Formula	Symmetry	Case	Functional	Remark	Result
Hf2IrRhPd2Ga2	P-4m2, No. 115	-	TPSS	doubtful: it includes the strain energy of another functional's geometry	energy of formation -0.8 eV/atom
D88 Mn5Ge3	-	-2.4% biaxial strain in the (0001) plane	PBEsol+DMFT	-	largest lasting moment of a d shell in the paramagnet 2.582 μB; largest instantaneous moment of a d shell 3.013 μB
SrAuCdGe2	I-4m2	-	DFT-PBEsol	-	energy of formation -0.4 eV/atom
InGaAlAs3	P3m1, No. 156	-	SCAN	-	energy of formation -0.4 eV/atom
C4Cl3CoO4Si	R3	-0.75% uniaxial strain along [11-20]	r2SCAN+D3(BJ)	-	mean electron mass 6.57 m_e
Ir8Li3ZnGe4	I4/mmm, No. 139	-	optB88-vdW	-	density of states within about 0.4 eV of the Fermi level 0.244 states/eV per atom
YScCSe	P6_3mc, No. 186	-	DFT-PBEsol	-	density of states within about 0.2 eV of the Fermi level 0.088 states/eV per atom; shear modulus (Hill average) 75.81 GPa; Young's modulus (Hill average) 186.0 GPa; elastic constant C11 203.1 GPa; elastic constant C12 68.34 GPa; elastic constant C13 61.74 GPa
Mo2VSnSe8	P3m1	-	PBEsol+DMFT	-	largest lasting moment of a d shell in the paramagnet 0.868 μB; largest instantaneous moment of a d shell 2.014 μB; mass enhancement of the quasiparticles 1.618